Computed values

With MACE-MPA-0 (machine-learned potential), we obtain for Ti2ZnSn (I4/mmm) an incompressibility of 114 GPa.
With DFT-PBEsol, we obtain for Zr4ZnGaC2 (P-6m2) an incompressibility of 125 GPa.
Calculations on Sr4ZnIn (P4/mmm) with DFT-PBEsol yield an incompressibility of 20 GPa.
Calculations on CaScSb (I4/mmm) with DFT-PBEsol yield an incompressibility of 53 GPa.
With HSE06+D3, we obtain for FeTa2S6 (Cm) an incompressibility of 44 GPa.
With SevenNet-l3i5 (machine-learned potential), we obtain for Ni3B (Cmcm) an incompressibility of 222 GPa.
With DFT-PBEsol, we obtain for LaFePtB2 (F222) (remark: doubtful: it relaxed to a cell whose proportions differ from the given one's by over 8%) an incompressibility of 139 GPa.
Calculations on Ga3Al2AsP3Sb (C2) with MACE-MPA-0+D3(BJ) (machine-learned potential) yield an incompressibility of 82 GPa.